Calculated properties

Task: estimate the r²SCAN result for an O atom (bonded to 2 Ga and 1 Zn; 3.16 Å from the defect) at interstitial H (charge +1; as a hydroxyl; nearest metals Ga at 2.4 Å, Zn at 2.4 Å, Ga at 2.7 Å, Ga at 2.7 Å and Zn at 2.9 Å) in amorphous ternary oxide containing gallium and zinc in a mole ratio of 1 to 1 (remark: such values missed their lab check; a learned potential made the glass; includes a lasting rearrangement of the glass).
Answer: ¹⁷O QCC (C_Q) 4.17 MHz and EFG asymmetry parameter η 0.69

Q: What does HSE06 on r²SCAN geometries give for an O atom (bonded to 2 In and 2 Zn; 3.24 Å from the defect) at an O vacancy holding two H (charge +2; as one H on metal and a hydroxyl; the missing O was bonded to 3 In and 1 Zn; nearest metals Zn at 1.7 Å, In at 2.0 Å, In at 2.6 Å, In at 3.0 Å and In at 3.6 Å) in amorphous In-Zn oxide (In:Zn = 1:3) (remark: such values missed their lab check; a learned potential made the glass; the sign means little, as η is near 1)?
A: The ¹⁷O QCC (C_Q) is 2.09 MHz.

Task: estimate the r²SCAN result for an O atom (bonded to 2 Ga at 1.81 to 1.83 Å) (the higher in coupling of 2 such) in amorphous ternary oxide containing indium and gallium in a mole ratio of 1 to 5 (pristine, quenched model 6) (remark: such values missed their lab check; a learned potential made the glass).
Answer: ¹⁷O QCC (C_Q) 5.62 MHz and EFG asymmetry parameter η 0.69

Task: estimate the HSE06 on r²SCAN geometries result for an O atom (bonded to 3 Ga; 2.47 Å from the defect) at interstitial H (charge -1; as a hydroxyl; nearest metals Ga at 2.4 Å, Zn at 2.5 Å, Zn at 3.1 Å, Ga at 3.1 Å and Zn at 3.2 Å) in amorphous ternary oxide containing gallium and zinc in a mole ratio of 2 to 1 (remark: such values missed their lab check; a learned potential made the glass; it may ionize in a larger cell; metals trap two of the electrons).
Answer: ¹⁷O QCC (C_Q) 6.06 MHz

Task: estimate the HSE06 on r²SCAN geometries result for an O atom (bonded to 2 In and 2 Zn; 3.74 Å from the defect) at an O vacancy with one H 3.3 Å away (charge -1; as H on metal; the missing O was bonded to 2 In and 2 Zn; the metals nearest to the vacant site are In at 1.6 Å, Zn at 1.8 Å, Zn at 2.0 Å, Zn at 2.3 Å and Zn at 3.6 Å) in In-Ga-Zn oxide (amorphous, 5:1:6 metal atomic ratio) (remark: such values missed their lab check; a learned potential made the glass; it may ionize in a larger cell; metals trap two of the electrons, and in HSE06 such forms are almost never as stable as charge +1).
Answer: ¹⁷O QCC (C_Q) 3.25 MHz

Q: What does LAK on r²SCAN geometries give for an O atom (bonded to 4 In; 2.74 Å from the defect) at an O vacancy holding one H (charge +1; as H on metal; the missing O was bonded to 3 In and 1 Zn; nearest metals In at 2.1 Å, In at 2.2 Å, In at 2.6 Å, Zn at 3.3 Å and In at 3.4 Å) in amorphous In-Zn oxide (In:Zn = 5:1) (remark: such values missed their lab check; a learned potential made the glass)?
A: The ¹⁷O QCC (C_Q) is -1.70 MHz.

Task: estimate the r²SCAN result for an O atom (bonded to 2 In and 1 Ga at 1.90 to 2.14 Å) in a-InGaZnO₄ (cooling rate 3 K/ps) (pristine, quenched model 6) (remark: such values missed their lab check; a learned potential made the glass).
Answer: ¹⁷O QCC (C_Q) 3.72 MHz and EFG asymmetry parameter η 0.60

Q: What does r²SCAN give for an O atom (bonded to 2 In and 2 Ga; to 1 In and 2 Ga without the defect; 2.56 Å from the defect) at an O vacancy holding one H (charge -1; as H on metal; the missing O was bonded to 1 In, 1 Ga and 1 Zn; nearest metals In at 1.9 Å, Ga at 2.0 Å, Zn at 2.4 Å, In at 2.5 Å and Ga at 3.0 Å) in In-Ga-Zn oxide (amorphous, 3:2:1 metal atomic ratio) (remark: such values missed their lab check; a learned potential made the glass; it may ionize in a larger cell; metals trap two of the electrons, and in HSE06 such forms are almost never as stable as charge +1; includes a lasting rearrangement of the glass)?
A: The ¹⁷O QCC (C_Q) is 1.54 MHz and the EFG asymmetry parameter η is 0.81.